compound	symmetry	theory	energy of formation [eV per atom]
Ir<sub>2</sub>MnSn	Fm-3m	r2SCAN meta-GGA	-0.31
Na<sub>2</sub>TlBi	Fm-3m	DFT (PBE)	-0.30